Simulation summary

r2SCAN+rVV10//rev-vdW-DF2 run on elementary step NH2* + * → NH* + H* on Rh(100) (remark: the same calculation in rev-vdW-DF2 missed its lab check) finished: activation barrier from the adsorbed reactant = 1.15 eV
r2SCAN+rVV10 run on SiMe4 adsorbed on bare bixbyite Y2O3(111), 0.52 intact molecules per nm² finished: net Bader charge on the adsorbate = -0.04 e, vacuum level shift on adsorption = -0.29 eV
ωB97M-V//ωB97X-D3(BJ) run on gas-phase dissociative ionization e⁻ + PtCp2 → PtCp + Cp⁺ + 2 e⁻ (remark: not checked against measurements) finished: thermochemical threshold energy at 0 K = 11.81 eV
r2SCAN-D4/SMD//B3LYP-D4 with 12 explicit outer waters run on the aqueous equilibrium [Ge(C6H4O2)2(H2O)2] ⇌ [Ge(C6H4O2)2(OH)(H2O)]⁻ + H⁺, ligand, in any protonation state: catecholate (remark: the same calculation in ωB97M-V/SMD missed its lab check; the method's mean absolute error on like measurements is 2.6 log units) finished: pKa at 25 °C = 0.3
PBEsol on HSE06 geometries run on diamond (carbon), substitutional platinum (PtC), charge -1, spin 3/2, about Td symmetry, nucleus: C with 4 C at 1.52 to 1.54 Å, 5.06 Å from the atom with the most spin, mean of 12 alike finished: isotropic ¹³C hyperfine coupling a = 1.51 MHz, axial ¹³C hyperfine coupling b (A∥ = a + 2b) = 0.38 MHz, net spin on the atom (in its Voronoi cell) = 0.007 electrons
RPBE//rev-vdW-DF2 run on Al(N(CH3)2)3 adsorbed on Al/Ni-terminated NiAl(110) precovered with 4.3 N(CH3)2 per nm², lateral cell area: 1.64 nm² (remark: the same calculation in rev-vdW-DF2 missed its lab check on clean surfaces; the search may have missed a lower arrangement of the layer; it binds differently on the clean surface) finished: change in adsorption energy from the clean surface (positive if weaker) = 1.15 eV
rev-vdW-DF2 on r2SCAN+rVV10 geometries run on glassy WO3, reaction W-O + H2 → W-H + H-O of one molecule with one W-O bond, a single typical 2.02 Å bond between the attacked W (bound to 5 O) and the leaving O (bound to 2 W, bond angle 170°) (remark: barely checked against measurements; a learned potential made the glass; its cells are open ones, with large voids; probably about 0.2 eV too low, to judge by coupled cluster on molecules; the search is unsure in glasses with a metal; reducing the cations instead may be far more favourable; the attacked bond doesn't fully break) finished: transition-state energy (relative to the free gas and the empty glass) = 1.80 eV, activation barrier (from the molecule's lowest state beside the bond) = 1.92 eV
PBEsol on r2SCAN+rVV10 geometries run on (001)-oriented polar orthorhombic Hf0.5Zr0.5O2 (space group Pca2_1) between short-circuited tantalum-terminated TaN(111) electrodes, 8 cation planes thick, ordered alloy, rock-salt TaN strained to fit the film, abrupt single-domain model, polarization counted from cubic fluorite, with 1/2 O removed and 1/2 F added for each outermost cation at its top interface, at the top electrode (remark: the same calculation in r2SCAN+rVV10 missed its lab check; an electrode reconstructed; includes any change in the interface's bonding) finished: change in the electron barrier on polarization switching (pointing away from the electrode minus toward it) = -0.33 eV